Simulation summary

Zr2Sn2S7Se (Pm), sheet, 2 layers by vdW-DF2 (remark: doubtful: the gap is so narrow that the bands may be inverted) → average electron effective mass 0.45 m0